{"compound": "SrRuBH", "space_group": "P4/nmm", "method": "r²SCAN", "volumetric mass density [g/cm3]": 5.06, "ΔE vs. competing phases [meV per atom]": 5, "cohesive energy [eV/atom]": 4.65, "density of states at the Fermi level [per eV per atom]": 0.28}
{"compound": "NaSr3BiO6", "space_group": "R-3c", "method": "r²SCAN", "volumetric mass density [g/cm3]": 5.84, "ΔE vs. competing phases [meV per atom]": -55, "cohesive energy [eV/atom]": 4.68}
{"compound": "Re₂Pt", "space_group": "P6₃/mmc", "method": "r²SCAN", "volumetric mass density [g/cm3]": 21.20, "ΔE vs. competing phases [meV per atom]": 131, "cohesive energy [eV/atom]": 7.03, "density of states at the Fermi level [per eV per atom]": 0.57}
{"compound": "CaSn₂(BO₃)₂", "space_group": "P3̄", "method": "r²SCAN", "volumetric mass density [g/cm3]": 3.81, "cohesive energy [eV/atom]": 5.82}
{"compound": "Mo₂CH", "space_group": "P4/mmm", "method": "r²SCAN", "volumetric mass density [g/cm3]": 8.84, "ΔE vs. competing phases [meV per atom]": 141, "cohesive energy [eV/atom]": 5.32, "density of states at the Fermi level [per eV per atom]": 0.49}
{"compound": "TiTaCAs", "space_group": "P-3m1", "method": "r²SCAN", "volumetric mass density [g/cm3]": 9.54, "cohesive energy [eV/atom]": 6.66, "density of states at the Fermi level [per eV per atom]": 0.184}
{"compound": "Lu₂NiPd", "space_group": "P4/mmm", "method": "r²SCAN", "volumetric mass density [g/cm3]": 11.41, "cohesive energy [eV/atom]": 5.03, "density of states at the Fermi level [per eV per atom]": 0.564}
{"compound": "Nb₆CO₂", "space_group": "P3̄1m", "method": "r²SCAN", "volumetric mass density [g/cm3]": 8.05, "ΔE vs. competing phases [meV per atom]": 80, "cohesive energy [eV/atom]": 6.87, "density of states at the Fermi level [per eV per atom]": 0.57}
{"compound": "Cs2CeCl6", "space_group": "Fm-3m", "method": "r2SCAN+rVV10", "volumetric mass density [g/cm3]": 3.55, "ΔE vs. competing phases [meV per atom]": 8, "cohesive energy [eV/atom]": 3.95}
{"compound": "ThPd₄Ge₁₂", "space_group": "Im3̄", "method": "r²SCAN", "volumetric mass density [g/cm3]": 7.93, "cohesive energy [eV/atom]": 4.30, "density of states at the Fermi level [per eV per atom]": 0.369}
{"compound": "Ca₅Ag₂Cd", "space_group": "I4/mcm", "method": "r²SCAN", "volumetric mass density [g/cm3]": 3.61, "ΔE vs. competing phases [meV per atom]": -7, "cohesive energy [eV/atom]": 2.44, "density of states at the Fermi level [per eV per atom]": 0.67}
{"compound": "NbO(PO4)", "space_group": "P4/nmm", "method": "r²SCAN", "volumetric mass density [g/cm3]": 3.98, "cohesive energy [eV/atom]": 6.12}
{"compound": "TiSi2O6", "space_group": "P43212", "method": "r2SCAN+rVV10", "volumetric mass density [g/cm3]": 2.43, "ΔE vs. competing phases [meV per atom]": 99, "cohesive energy [eV/atom]": 6.58}
{"compound": "half-Heusler LaPtBi", "space_group": "F-43m", "method": "r²SCAN", "volumetric mass density [g/cm3]": 10.80, "ΔE vs. competing phases [meV per atom]": -72, "cohesive energy [eV/atom]": 5.13, "density of states at the Fermi level [per eV per atom]": 0.01}
{"compound": "LaThN₂Br", "space_group": "I4mm", "method": "r2SCAN+rVV10", "volumetric mass density [g/cm3]": 7.12, "cohesive energy [eV/atom]": 6.34}
{"compound": "Li₂AgBi", "space_group": "Fm3̄m", "method": "r²SCAN", "volumetric mass density [g/cm3]": 7.34, "ΔE vs. competing phases [meV per atom]": 60, "cohesive energy [eV/atom]": 2.44, "density of states at the Fermi level [per eV per atom]": 0.32}
{"compound": "CaPb₃", "space_group": "Pm3̄m", "method": "r²SCAN", "volumetric mass density [g/cm3]": 9.26, "ΔE vs. competing phases [meV per atom]": -49, "cohesive energy [eV/atom]": 3.04, "density of states at the Fermi level [per eV per atom]": 0.26}
{"compound": "SrIn₇", "space_group": "P4/mmm", "method": "r²SCAN", "volumetric mass density [g/cm3]": 6.75, "ΔE vs. competing phases [meV per atom]": 81, "cohesive energy [eV/atom]": 2.50, "density of states at the Fermi level [per eV per atom]": 0.51}
{"compound": "BP5", "space_group": "Amm2", "method": "r²SCAN", "volumetric mass density [g/cm3]": 2.64, "ΔE vs. competing phases [meV per atom]": 135, "cohesive energy [eV/atom]": 3.88, "density of states at the Fermi level [per eV per atom]": 0.21}
{"compound": "YbH₂", "space_group": "P6̄2m", "experiment": "YbH2 (orthorhombic, Pnma): density 8.09 g/cm³", "method": "r²SCAN", "volumetric mass density [g/cm3]": 8.91, "ΔE vs. competing phases [meV per atom]": 8, "cohesive energy [eV/atom]": 2.94}
{"compound": "MgPdF6", "space_group": "R-3", "experiment": "density 4.21 g/cm³ (LiSbF6 type, X-ray)", "method": "r²SCAN", "volumetric mass density [g/cm3]": 4.23, "ΔE vs. competing phases [meV per atom]": -69, "cohesive energy [eV/atom]": 3.74}
{"compound": "Nb₂N", "space_group": "I4₁/amd", "experiment": "Nb2N (β, hexagonal, L'3 type, P63/mmc): density 8.33 g/cm³ (directly measured density)", "method": "r²SCAN", "volumetric mass density [g/cm3]": 8.31, "cohesive energy [eV/atom]": 6.84, "density of states at the Fermi level [per eV per atom]": 0.435}
{"compound": "perovskite KMgF₃", "space_group": "Pm3̄m", "experiment": "density 3.2 g/cm³", "method": "r²SCAN", "volumetric mass density [g/cm3]": 3.17, "ΔE vs. competing phases [meV per atom]": -24, "cohesive energy [eV/atom]": 4.62}
{"compound": "CsI₄", "space_group": "P2₁/c", "method": "r2SCAN+rVV10", "volumetric mass density [g/cm3]": 4.66, "ΔE vs. competing phases [meV per atom]": -7, "cohesive energy [eV/atom]": 2.09}
{"compound": "chalcopyrite AgAlS2", "space_group": "I-42d", "experiment": "density 3.94 g/cm³ (chalcopyrite)", "method": "r²SCAN", "volumetric mass density [g/cm3]": 3.89, "ΔE vs. competing phases [meV per atom]": -79, "cohesive energy [eV/atom]": 4.01}
{"compound": "Mg3Pd2AuH3", "space_group": "P-4m2", "method": "r²SCAN", "volumetric mass density [g/cm3]": 7.24, "cohesive energy [eV/atom]": 3.05, "density of states at the Fermi level [per eV per atom]": 0.153}
{"compound": "KBe₂(BO₃)F₂", "space_group": "R3̄c", "experiment": "KBe2(BO3)F2 (R32): density 2.4 g/cm³ (single crystal)", "method": "r2SCAN+rVV10", "volumetric mass density [g/cm3]": 2.54, "ΔE vs. competing phases [meV per atom]": -22, "cohesive energy [eV/atom]": 5.89}
{"compound": "CuHgSBr", "space_group": "Pna2₁", "experiment": "CuHgSBr (orthorhombic): density 6.62 g/cm³ (203 K, calculated from X-ray cell)", "method": "r2SCAN+rVV10", "volumetric mass density [g/cm3]": 6.64, "ΔE vs. competing phases [meV per atom]": 32, "cohesive energy [eV/atom]": 2.72}
{"compound": "La₃Ir₄Ge₄", "space_group": "I4̄3m", "method": "r²SCAN", "volumetric mass density [g/cm3]": 10.75, "ΔE vs. competing phases [meV per atom]": 99, "cohesive energy [eV/atom]": 5.90, "density of states at the Fermi level [per eV per atom]": 0.51}
{"compound": "La₂GeI₂", "space_group": "R3̄m", "method": "r2SCAN+D4", "volumetric mass density [g/cm3]": 5.26, "ΔE vs. competing phases [meV per atom]": -20}
{"compound": "Bi₂O₂Se", "space_group": "P3̄", "method": "r²SCAN", "volumetric mass density [g/cm3]": 8.37, "ΔE vs. competing phases [meV per atom]": 40, "cohesive energy [eV/atom]": 3.56}
{"compound": "InPb2Sn", "space_group": "P4/mmm", "method": "r²SCAN", "volumetric mass density [g/cm3]": 9.20, "ΔE vs. competing phases [meV per atom]": 76, "cohesive energy [eV/atom]": 2.75, "density of states at the Fermi level [per eV per atom]": 0.53}